DFT results

We ran rev-vdW-DF2 on the band of the skeletal bend at CH bonded to two C and Ru (2 modes per cell) at the reacting site after the step O-H* + RuCpEt(CO)2 → O-Ru(C5H5)(CO)2* + C2H6 on α-cristobalite SiO2(101) slab bearing 4.9 single silanols (≡Si-OH) per square nanometer of surface (A_cell = 1.6 nm²) (remark: such values missed their lab check in r2SCAN+rVV10; the product may have lower forms) and found that its harmonic band position averaged over modes with intensities as weights is 592 cm-1.